HSE06 predicts that La on As's site in monoclinic As2Se3 in P21/c (on the 4e site with 3 Se neighbours at a mean 2.42 Å) (remark: this charge state isn't settled) has a d_min(La–Se), q = +2 of 2.91 Å, a magnitude of the La displacement from its lattice site for defect charge +2 of 1.22 Å, a d_min(La–Se), q = 0 of 2.89 Å, a magnitude of the La displacement from its lattice site for defect charge 0 of 0.83 Å, a d_min(La–Se), q = -2 of 2.94 Å and a magnitude of the La displacement from its lattice site for defect charge -2 of 0.81 Å.

HSE06 predicts that a lanthanum-on-germanium substitution (La_Ge) in cristobalite-like GeSe₂ in I4̄2d, tetragonal has a d_min(La–Se), q = +1 of 2.83 Å, a magnitude of the La displacement from its lattice site for defect charge +1 of 2.19 Å, a d_min(La–Se), q = 0 of 2.82 Å, a magnitude of the La displacement from its lattice site for defect charge 0 of 1.69 Å, a d_min(La–Se), q = -1 of 2.83 Å and a magnitude of the La displacement from its lattice site for defect charge -1 of 1.13 Å.

HSE06 predicts that La on Ge's site in α-GeSe in Pnma has a d_min(La–Se), q = +1 of 2.96 Å and a magnitude of the La displacement from its lattice site for defect charge +1 of 0.63 Å.